Simulation summary

| crystal | symmetry | system | functional | remark | result |
|---|---|---|---|---|---|
| the gas-phase reaction HfCp2Cl2 + cyclo[NHSiH2NHSiH2] → Hf(NHSiH2NHSiH2(cyclo[CHCHCHCHCH]))CpCl2 | - | second reactant: a molecular model of a silazane ring of two Si; surface modeled: silicon nitride | transition-state theory with Eckart tunneling on ωB97M-V//ωB97X-D3(BJ) | not checked against measurements; another of the model's groups binds in the highest saddle, which may lie too low; a structure keeps a stray imaginary mode; part of the path wasn't followed, so the barrier may be higher | log10 of the rate constant in cm³ molecule⁻¹ s⁻¹ (100 °C, high-pressure limit) -27.9; log10 of the rate constant in cm³ molecule⁻¹ s⁻¹ (200 °C, high-pressure limit) -25.5; log10 of the rate constant in cm³ molecule⁻¹ s⁻¹ (300 °C, high-pressure limit) -23.9; log10 of the rate constant in cm³ molecule⁻¹ s⁻¹ (400 °C, high-pressure limit) -22.7 |
| alpha-quartz silica | P3_221 | Sn–Al complex (Sn_Si–Al_Si), μ_tot(q = +1) = 2 μB, μ_tot(q = 0) = 1 μB, q = 0 in a metastable atomic configuration | DD-r2SCAN | such barriers missed their lab check, and real ones can be far lower | Marcus capture barrier (hole capture at charge 0) 0.01 eV |
| orthorhombic (Pca2_1) ZrO2(111) ferroelectric capacitor with Ru(0001) electrodes at zero bias | - | 6 cation planes thick, hcp Ru strained to fit the film, abrupt single-domain model, polarization counted from cubic fluorite, with 1/2 O removed and 1/2 F added for each outermost cation at its top interface, at the bottom electrode | PBEsol with a finer k-mesh on r2SCAN+rVV10 geometries | the same calculation in r2SCAN+rVV10 missed its lab check; includes any change in the interface's bonding | change in the electron barrier on polarization switching (pointing away from the electrode minus toward it) -0.24 eV |
| layered hexagonal phase of GaN containing magnesium at 16.7% and zirconium at 16.7% of the cation sites, constrained to stay flat | - | pinned to the wurtzite polymorph's (0001) surface mesh, biaxial in-plane strain of -2%, cation disorder from a single Ga32Mg8Zr8N48 SQS | r2SCAN+rVV10 | - | effective coordination number of N 3.1; mean bond length of N 1.877 Å |
| InAs(110) at zero adsorbate coverage | - | etch step (*AsH)(*Cl)InCl2 → the surface without it + InCl3(g) (InCl3 leaving; once the site has reacted with 3 HCl), 1.57 nm² surface cell | r2SCAN+rVV10 | not checked against measurements | reaction energy (to the separated products) 1.86 eV; desorption energy of the gaseous product 1.86 eV |
| GaN (gallium nitride) | - | Li–Ge complex (Li_Ga–Ge_Ga), total magnetic moment 2 μB for q = +1 and 1 μB for q = 0 | HISS | such barriers missed their lab check, and real ones can be far lower | Marcus capture barrier (electron capture at charge +1) 1.89 eV; classical capture barrier from the configuration-coordinate curves (hole capture at charge 0) 0.01 eV; Marcus capture barrier (hole capture at charge 0) 0.01 eV |
| monoclinic hafnium oxide | - | vacancy–S complex (Va_O–S_O), charge +1, spin 1/2, on the O site with 3 Hf at a mean 2.08 Å and the O site with 3 Hf at a mean 2.08 Å, about C1 symmetry, nucleus: Hf with 5 O at 2.07 to 2.16 Å and 1 S at 2.37 Å, 3.56 Å from the atom with the most spin | PBEsol on HSE06 geometries | - | net spin on the atom (in its Voronoi cell) 0.123 electrons |
| hydrogen interstitial in low-density a-InGaZnO4 with a density of 4.75 g cm⁻³ | - | 168-atom supercell, sample 4 | r2SCAN | a learned potential made the glass; the activation energy is too high, to judge by measurements | long-range migration barrier from the deepest site (charge +1) 1.22 eV |
| 2H-tungsten disulfide | - | substitutional C impurity at the S site, 2H structure, cell fixed at measured values, net charge -2, local symmetry C_3v | HSE06 | - | mean distance from C to 3 W neighbours (for the defect's C) 2.022 Å |
| wurtzite AlN | P63mc | Hf on Al's site next to Y on Al's site, charge +1 | r2SCAN | - | Bader charge of N (one atom 3.6 Å from the defect's centre) -2.28 e; Bader charge of Al (one atom 3.8 Å from the defect's centre) 2.40 e; Bader charge of Al (mean over 2 atoms 4.1 Å from the defect's centre) 2.40 e; Bader charge of N (one atom 4.2 Å from the defect's centre) -2.39 e; Bader charge of Al (mean over 2 atoms 4.4 Å from the defect's centre) 2.40 e; Bader charge of Al (one atom 6.1 Å from the defect's centre) 2.40 e |
| an O vacancy near the interface of Al2O3 on In-terminated InAs(001) | - | 0.4 Å into the amorphous Al2O3 from interface 1, the upper cation-terminated (001) face of InAs against Al2O3, total charge 0, reaction: the O vacancy + H2 → 2 H on its cations | HISS | one path at one site in one model; the H2 is bound to the site; an end point may not be fully relaxed; may include a change elsewhere in the stack; the reactants have a lower arrangement; not checked against measurements | energy of the initial state relative to the neutral site alone and H2 in the gas 0.45 eV |
| Ir on one Si site 5.1 Å below the Si-terminated C49-TiSi2(021) surface | - | axes labelled so that a < c < b | BEEF-vdW on rescaled rev-vdW-DF2 geometries | the same calculation in rev-vdW-DF2 missed its lab check on pure metals; the real surface would probably be partly covered by its own adatoms | substitution energy (Ir taken from solid Ir, Si returned to solid Si) 0.19 eV |